First-principles data

Q: What does r²SCAN give for Al4 Zr1 (P4/nmm)?
A: The ρ is 3.88 g/cm³, the ΔE vs. competing phases is 27 meV atom⁻¹, the cohesive energy per atom is 4.40 eV atom⁻¹ and the Fermi-level density of states is 0.35 per eV per atom.

Q: What does r²SCAN give for Ge1 Rh1 Ta1 (F-43m)?
A: The ρ is 11.33 g/cm³, the ΔE vs. competing phases is -109 meV atom⁻¹ and the cohesive energy per atom is 6.38 eV atom⁻¹.

Q: What does GGA-PBE give for Mg1 Pd2 Sn1 (Fm-3m)?
A: The ρ is 8.59 g/cm³, the ΔE vs. competing phases is -44 meV atom⁻¹, the cohesive energy per atom is 3.69 eV atom⁻¹ and the Fermi-level density of states is 0.36 per eV per atom.

Q: What does GGA-PBE give for B4 Mn2 W1 (Immm)?
A: The ρ is 9.36 g/cm³, the ΔE vs. competing phases is 17 meV atom⁻¹, the cohesive energy per atom is 6.29 eV atom⁻¹ and the Fermi-level density of states is 0.30 per eV per atom.